GaB₅N₄P₂ (space group Amm2) | GFN1-xTB (tight binding) (remark: without LO-TO splitting) | highest zone-center phonon frequency: 1353 cm⁻¹
Ga₅AlP₆ (gallium aluminum phosphide) (space group P3m1), +4.5% shear strain between [0001] and [1-100] | GLLB-SC (remark: doubtful: the result may have an error that comes from the set-up or the analysis) | hole mass (harmonic mean over directions): 0.283 m_e
intermetallic Fe₃Co₂Ni₇ (space group Pmmm) | GGA-PBE | volume: 11.1 Å³ per atom
WAl2 (space group Fm-3m), on the lattice of TaAl2 | r²SCAN | mean Fermi velocity: 3.794 10⁵ m/s
L10 MnPt, +3% shear strain between [100] and [001] | GGA-PBEsol | net magnetic moment: 0.00 μB per atom
WSbI (space group P-6m2) | DFT-LDA | density of states within about 0.2 eV of the Fermi level: 0.933 states/eV per atom
sodium nickel dioxide (NaNiO₂) (space group Cmcm), no spin | PBE+U (remark: doubtful: the average over energy may be far from the value at the Fermi level itself, and can even change the other way) | density of states within about 0.4 eV of the Fermi level: 0.592 states/eV per atom
Na₂TaNbO₆ (sodium tantalum niobium oxide) (space group R-3) | MACE-MPA-0 (machine-learned potential) | bulk modulus: 134 GPa
bismuth nickel oxide (BiNiO₃) (space group P4mm) | DFT-LDA (remark: doubtful: it includes the strain energy of another functional's geometry) | formation energy: -1.07 eV per atom
antifluorite dipotassium telluride | GGA-PBE (remark: without LO-TO splitting) | highest zone-center phonon frequency: 108 cm⁻¹
Cd₂MgSeTe₂ (space group P3m1) | revPBE+D3 | volume: 32.0 Å³ per atom
ZnPbO₂ (zinc lead oxide) (space group P4mm), at 3 GPa | PBE+U | volume: 15.2 Å³ per atom